CoAl (space group Pm3̄m, cubic), in biaxial tension in (110), equal strains in the plane, free along its normal | r2SCAN (remark: run without spin, though a magnetic state lies lower at the highest stress) | Co–Co distance for the most elongated neighbor pair under 10% biaxial strain: 3.102 Å | Co–Co distance for the most elongated neighbor pair under 12% biaxial strain: 3.158 Å | Co–Co distance for the most elongated neighbor pair under 13.1% biaxial strain: 3.189 Å | Co–Co distance for the most elongated neighbor pair under 14% biaxial strain: 3.215 Å | Co–Co distance for the most elongated neighbor pair under 15% biaxial strain: 3.243 Å | Co–Co distance for the most elongated neighbor pair under 16% biaxial strain: 3.271 Å